Calculated properties

formula  case  method  remark  result
reaction Rh(CH2CHCHCH2)(Cp)* → Rh(CH2CHCHCH)(Cp)* + H* on Rh(111) precovered with 1.9 (Cp) per nm²  slab cell with a surface area of 1.57 nm²  RPBE//rev-vdW-DF2  an adsorbate's ring lies on the surface, and has nearly left its metal; an adsorbed state may be short-lived; the reactant is unbound in this method, so this means little  activation energy from the adsorbed reactant 0.78 eV
the reaction CH2CCH(CH2)O* → CH2CH(O)CCH* + H* on Ir(100)  -  rev-vdW-DF2  this method missed its lab check  activation energy from the adsorbed reactant 0.35 eV
the reaction HCOOH* → COOH* + H* on Mo(321) precovered with 6.3 Br per nm²  1.11 nm² cell  optB88-vdW//rev-vdW-DF2  the same calculation in rev-vdW-DF2 missed its lab check on clean surfaces' barriers  activation energy from the adsorbed reactant 0.42 eV; reverse activation energy relative to the separately adsorbed products 0.98 eV; ΔETS relative to the clean surface (gas-phase reference for both) 0.95 eV
reaction Ru(tmm)(CO)3* → Ru(CH2C(CH)CH2)(CO)3* + H* on Ru(10-15) precovered with 8.9 NH per nm²  1.69 nm² cell, tmm: trimethylenemethane  r2SCAN+rVV10//rev-vdW-DF2  the same calculation in rev-vdW-DF2 missed its lab check on clean surfaces' barriers  activation energy from the adsorbed reactant 1.12 eV; apparent activation barrier, referenced to the gas-phase reactant -1.19 eV; ΔETS relative to the clean surface (gas-phase reference for both) 3.50 eV